Compound, System, Method, Remark, Result
aqueous cleavage of the Si-Si bond of SiF3-SiH2PH2 (a cluster model of phosphorus-doped silicon) by HF, "plus 3 explicit H2O, etchant conc. 1 M, proceeding associatively", r2SCAN-D4/SMD//B3LYP-D4, this method missed its lab check, "largest free energy barrier at 25 °C measured from the reactants or any preceding minimum 93.1 kJ/mol; log10 k (Eyring, per bond, k in s⁻¹, 25 °C, 1 M etchant) -3.5"
aqueous Si-Si bond oxidation reaction Si(OH)3-SiH2OH + H2O2 (cluster model of silicon), "3 additional explicit water molecules, 1 M etchant, stepwise oxidation", ωB97M-V/SMD//B3LYP-D4, this method missed its lab check, "largest free energy barrier at 25 °C measured from the reactants or any preceding minimum 96.5 kJ/mol; log10 k (Eyring, per bond, k in s⁻¹, 25 °C, 1 M etchant) -4.1; base-10 logarithm of the second-order rate constant per bond in L/(mol·s) from the Eyring equation at 25 °C and infinite dilution -4.1"
cleavage of the Ge–O bond by HF in water for the Ge(OH)3-OGe(OH)3 cluster model of GeO2, "no added explicit water, 1 mol L⁻¹ etchant, associative reaction path", ωB97M-V/C-PCM//B3LYP-D4, this method missed its lab check, "largest free energy barrier at 25 °C measured from the reactants or any preceding minimum 74.0 kJ/mol; log10 k (Eyring, per bond, k in s⁻¹, 25 °C, 1 M etchant) -0.2"
aqueous cleavage of the Si-O bond of Si(NH2)3-OSiH3 (a cluster model of silicon oxynitride) by HO2⁻ (keeping its O-O bond), "plus 3 explicit H2O, etchant conc. 1 M, proceeding associatively", r2SCAN-D4/SMD//B3LYP-D4, "this method missed its lab check; probably overstates the barrier, as another protonated group would leave first", "largest free energy barrier at 25 °C measured from the reactants or any preceding minimum 67.1 kJ/mol; log10 k (Eyring, per bond, k in s⁻¹, 25 °C, 1 M etchant) 1.0"